Computed values

r2SCAN gives Zn2OS (space group I-42d, No. 122) a LTC in the direction of easiest heat flow at 300 K from the phonon Boltzmann equation at the r2SCAN level of 22.01 W/m-K. r2SCAN gives silver pyrotungstate (space group P-1, No. 2) a LTC in the direction of easiest heat flow at 300 K from the phonon Boltzmann equation at the r2SCAN level of 1.50 W/m-K. r2SCAN gives CuHg2GaS4 (space group I-42m, No. 121) (temperature: 300) a LTC in the direction of easiest heat flow at 300 K from the phonon Boltzmann equation at the r2SCAN level of 1.36 W/m-K, a directionally averaged lattice thermal conductivity κ_l at 300 K for a monoisotopic composition (Peierls–Boltzmann equation, r2SCAN) of 1.16 W/m-K, a four-phonon scattering fraction for heat-carrying modes at 300 K from the Boltzmann transport equation with r2SCAN of 33.1 %, a κ-weighted median phonon MFP (r2SCAN, BTE, 300 K) of 6.5 nm, a r2SCAN-BTE κ_l ∥ a at 300 K of 1.36 W/m-K and a r2SCAN lattice thermal conductivity κ_L in the b direction at 300 K from the phonon Boltzmann equation of 1.36 W/m-K. r2SCAN predicts that SrTa4O11 (space group P6322) has a LTC in the direction of easiest heat flow at 300 K from the phonon Boltzmann equation at the r2SCAN level of 3.43 W/m-K. r2SCAN gives LaMoO4 (space group P21/c) (temperature: 300) a LTC in the direction of easiest heat flow at 300 K from the phonon Boltzmann equation at the r2SCAN level of 4.40 W/m-K, a directionally averaged lattice thermal conductivity κ_l at 300 K for a monoisotopic composition (Peierls–Boltzmann equation, r2SCAN) of 3.46 W/m-K, a four-phonon scattering fraction for heat-carrying modes at 300 K from the Boltzmann transport equation with r2SCAN of 5.6 %, a κ-weighted median phonon MFP (r2SCAN, BTE, 300 K) of 58.8 nm, a r2SCAN-BTE κ_l ∥ a at 300 K of 3.90 W/m-K and a r2SCAN lattice thermal conductivity κ_L in the b direction at 300 K from the phonon Boltzmann equation of 2.70 W/m-K. r2SCAN gives ScAlCO (space group R-3m, No. 166) (temperature: 300) a LTC in the direction of easiest heat flow at 300 K from the phonon Boltzmann equation at the r2SCAN level of 19.02 W/m-K, a directionally averaged lattice thermal conductivity κ_l at 300 K for a monoisotopic composition (Peierls–Boltzmann equation, r2SCAN) of 18.28 W/m-K, a four-phonon scattering fraction for heat-carrying modes at 300 K from the Boltzmann transport equation with r2SCAN of 3.9 %, a κ-weighted median phonon MFP (r2SCAN, BTE, 300 K) of 88.8 nm, a r2SCAN-BTE κ_l ∥ a at 300 K of 19.02 W/m-K and a r2SCAN lattice thermal conductivity κ_L in the b direction at 300 K from the phonon Boltzmann equation of 19.02 W/m-K. r2SCAN+rVV10 gives MgHgSn2P4 (space group I-4) a LTC in the direction of easiest heat flow at 300 K from the phonon Boltzmann equation at the r2SCAN level of 4.81 W/m-K. r2SCAN gives Zn2TeSe (space group P-4m2) a LTC in the direction of easiest heat flow at 300 K from the phonon Boltzmann equation at the r2SCAN level of 12.91 W/m-K and a lattice thermal conductivity enhancement on isotopic purification at 300 K (r2SCAN) of 4.1 %. r2SCAN predicts that Heusler Fe2TiSi has a LTC in the direction of easiest heat flow at 300 K from the phonon Boltzmann equation at the r2SCAN level of 78.45 W/m-K. r2SCAN+rVV10 predicts that kyanite (Al2SiO5) (space group P-1, No. 2) has a LTC in the direction of easiest heat flow at 300 K from the phonon Boltzmann equation at the r2SCAN level of 29.24 W/m-K. r2SCAN predicts that ordered Mg0.5Cd0.5Te (space group P-4m2, No. 115) has a LTC in the direction of easiest heat flow at 300 K from the phonon Boltzmann equation at the r2SCAN level of 6.25 W/m-K. r2SCAN predicts that CuPt-ordered GaAs0.5P0.5 has a LTC in the direction of easiest heat flow at 300 K from the phonon Boltzmann equation at the r2SCAN level of 43.32 W/m-K.